Calculated properties

## monoclinic ordered TaSe₁.₇₅S₀.₂₅ (No. 8)
r²SCAN+D3(BJ) results
remark: doubtful: it includes the strain energy of another functional's geometry
formation energy referenced to the R3̄m phases of TaS₂ and TaSe₂: 0.877 meV atom⁻¹

## monoclinic SSeTa (No. 8)
r²SCAN+D3(BJ) results
remark: doubtful: it includes the strain energy of another functional's geometry
formation energy referenced to the R3̄m phases of TaS₂ and TaSe₂: -0.232 meV atom⁻¹